First-principles data

- W [Im-3m, no. 229], zirconium atoms randomly occupying tungsten lattice sites, N_defects/N_sites = 12.0/100: PBEsol rms displacement u_rms of atoms from their lattice sites 0.05 Å, ε₁,max over all cells, relative to the perfect crystal at equal volume, ±2 points 0.2 %
- rutile (TiO2), Ru_Ti center, N↑ − N↓ equivalent to 1 μB at q = +3 and 2 μB at q = +2: r2SCAN (remark: depends on the cell's size; the host itself traps this carrier about as well; this method missed its lab check) (3+/2+) level relative to the valence band maximum 0.07 eV, (3+/2+) level's depth below the conduction band minimum 2.14 eV
- monoclinic HfO2, Lu_Hf–Ti_Hf complex, charge +2, spin 3/2, about C1 symmetry, nucleus: O with 1 Ti at 2.12 Å and 2 Hf at 2.24 to 2.29 Å, with the most spin: HSE06 atomic p spin population ρ_p (PAW sphere) 0.676 electrons
- SiCl4* → SiCl3* + Cl* on Co/Si-terminated CoSi(100) with 2.6 acac per nm², 1.56 nm² cell, acac: acetylacetonate: optB88-vdW//rev-vdW-DF2 (remark: the same calculation in rev-vdW-DF2 missed its lab check on clean surfaces' barriers; it binds differently on the clean surface; the clean surface's cell may differ in width) ΔE_a,app (covered − clean), with gas-phase reference states 0.93 eV
- gaseous Nb(NH2), name: amidoniobium: binary-encounter-Bethe (BEB) theory on G0W0 levels//ωB97X-D3(BJ) (remark: not checked against measurements) total electron impact ionisation cross-section at 8 eV 0.859 Å², total electron impact ionisation cross-section at 10 eV 2.21 Å², total electron impact ionisation cross-section at 12 eV 3.54 Å², total electron impact ionisation cross-section at 15 eV 5.22 Å², total electron impact ionisation cross-section at 20 eV 7.32 Å², total electron impact ionisation cross-section at 30 eV 9.53 Å²
- a-InGaO (In:Ga = 1:5), O atom (bonded to 3 Ga at 1.87 to 1.94 Å), no defects, quench #3: LAK on r2SCAN geometries (remark: such values missed their lab check; a learned potential made the glass) oxygen-17 quadrupolar coupling C_Q 6.29 MHz
- AlN [P63mc, no. 186], struck Al lattice atom, wurtzite, coordinated by 4 N, 192-atom supercell at 0 K, recoil direction about 3° from [10-10] and 59° from the direction to a bonded neighbor, impact parameter 0.5 Å with the N atom 3.6 Å ahead, single trajectory at a recoil energy of 97.2 eV: r2SCAN (remark: not checked against measurements) trajectory maximum of E_pot − E_pot(perfect crystal) 68.12 eV
- bixbyite In2O3, Mn_In center, In site with 6 O ligands, mean bond length 2.19 Å, net spin moment 3 μB when the charge is +1 and 4 μB when it is 0, metastable geometry at charge +1: DD-r2SCAN (remark: such barriers missed their lab check, and real ones can be far lower) Marcus barrier for electron capture in charge state +1 0.03 eV
- zincblende GaAs [F-43m, no. 216], Cd_Ga center, charge -1, atom: Ga with 4 As at 2.41 to 2.47 Å, 4.0 Å from the defect: r2SCAN ground-state partial charge on gallium from Bader analysis 0.67 e, Ga Bader charge variation ΔQ with respect to the perfect lattice 0.00 e
- Ta2N [P-31m], In migration by the vacancy mechanism, on Ta's site, paired with a vacancy of Ta: PBEsol on r2SCAN geometries (remark: not checked against measurements) solute–vacancy binding enthalpy at 0 K (positive when the pair is bound) 0.45 eV
- TS of H3O⁺-assisted aqueous acid hydrolysis of the W–O bond in the WO2(OH)–OWO2OH cluster model of WO3, 2 further explicit waters, etchant at 1 mol/L, hydrolysis; at this point: W-O breaks: ωB97M-V/SMD//B3LYP-D4 W-O Wiberg bond order (bond to the leaving group) 0.04, IAO atomic charge at the W centre 2.16 e, q_IAO(leaving O) -0.67 e
- H/Si(001)-(2×1) (fully covered apart from the reacting sites), band of the bend of SiH bonded to three Si (2 modes per cell) at the reacting site after the step Ge2H6(g) → Ge2H5* + H* (at the two atoms of one dimer (bare Si and bare Si)), simulation cell of 2.4 nm²: r2SCAN+rVV10 (remark: the product may have lower forms) mean harmonic wavenumber weighted by IR intensity 621 1/cm, harmonic wavenumber after deuteration (H → D) 462 1/cm
- α-GaN, Fe_Ga–In_Ga complex, charge +1, spin 2, about Cs symmetry, nucleus: In with 4 N at 2.09 to 2.16 Å, part of the defect, 3.2 Å from the atom with the most spin: DD-PBE0 on HSE06 geometries (remark: the isotropic part lacks core polarization) isotropic hyperfine coupling constant a_iso for ¹¹⁵In 26.8 MHz, b(¹¹⁵In) (A∥ = a + 2b) -0.10 MHz
- beta-Si3N4, vanadium dopant on a silicon site, charge -1, spin 1, about Cs symmetry, nucleus: Si with 4 N at 1.69 to 1.75 Å, 3.16 Å from the atom with the most spin, mean of 2 alike: PBEsol on HSE06 geometries Voronoi spin population of the atom 0.009 electrons
- amorphous 1:4:1 indium-gallium-zinc oxide, O atom (bonded to 3 Ga at 1.84 to 1.95 Å), no defects, quench #5: LAK on r2SCAN geometries (remark: such values missed their lab check; a learned potential made the glass) oxygen-17 quadrupolar coupling C_Q 5.58 MHz
- 5-coordinate surface site on α-AlF3(01-12), reaction Al* + 3 F* + 3 Hdmae(g) → Al vacancy + Al(dmae)3(g) + 3 HF(g) (dmae = 2-dimethylaminoethoxide) at a top Al atom (originally bonded to 5 F), cell area 1.92 nm²: ωB97M-V//r2SCAN+rVV10 (remark: r2SCAN+rVV10 missed its lab check on which materials etch) energy change of the overall reaction per etched atom 5.16 eV
- antipolar o-HfO2 (Pbca) with 6.25% Ag cation substitution compensated by 4.69% vacancies on the O sublattice, fully relaxed Hf30Ag2O61 supercell, one special quasi-random structure: HSE06 on r2SCAN+rVV10 geometries (remark: not checked against measurements) theoretical VBM–CBM gap (counting any defect levels) 4.02 eV
- C2H4(ads) → CH2CH(ads) + H(ads) on the Rh(100) surface: rev-vdW-DF2 (remark: not checked against measurements) energy of reaction with all species adsorbed separately -0.20 eV
- the aqueous cleavage of the Si-H bond of SiH2(NH2)-H (a cluster model of hydrogen-rich nitride or polysilazane) by HF2⁻, 3 further explicit waters, etchant at 1 mol/L, associative path: ωB97M-V/C-PCM//B3LYP-D4 (remark: this method missed its lab check) ΔG(isolated reactants → IM3) at 25 °C (bond broken and new group on the center in IM3) 23.9 kJ/mol, G_rel of the 4th TS (H transfer, 25 °C, zero at separated reactants) 39.3 kJ/mol, product-complex free energy at 25 °C, referenced to the free reactants -83.6 kJ/mol
- wurtzite ZnO, Re_Zn center, N↑ − N↓ equivalent to 2 μB at q = +3 and 3 μB at q = +2: HISS + one-dimensional multiphonon theory with HSE06 coupling (remark: from an extrapolated curve; near or past the s-wave limit, so it only shows fast capture; such values missed their lab check badly, and real capture can be far faster) σ_n(T = 300 K) for direct multiphonon capture of an electron at a defect of charge +3 9.2e-13 cm²
- W2C [P-31m, no. 162], vacancy-mediated hafnium diffusion, substitutional on the W site, paired with V_W: optB86b-vdW on r2SCAN geometries (remark: the same calculation in r2SCAN missed its lab check) activation energy for diffusion with a frozen-in vacancy concentration 2.94 eV
- Si2CN4 [Aea2, no. 41], La_C center: HSE06 (remark: a further charge may be stable; not checked against measurements) max. stable charge state q 3 e
- an O vacancy near the interface of orthorhombic HfO2(100) on amorphous Al2O3, 5.9 Å into the orthorhombic HfO2 from interface 1, at a site bonded to 3 Hf: HSE06 (remark: one site in one model) spin-only total magnetic moment of the supercell, charge state +1 1 μB, shortest distance between Hf atoms on opposite sides of the vacancy, charge state +1 3.60 Å, Hirshfeld spin population of the most spin-polarized atom, Hf, charge state +1 0.25 μB
- P on Si's site with added H near the interface of nitrided SiO2 on the polar faces of 4H-SiC, 0.7 Å from interface 1 into the 4H-SiC, Si-face (0001) 4H-SiC in contact with nitrided SiO2: r2SCAN (remark: one site in one model; not checked against measurements) defect passivation energy (products minus reactants) for a molecular H2 reservoir, with E_F midway between the VBM and CBM of 4H-SiC -0.70 eV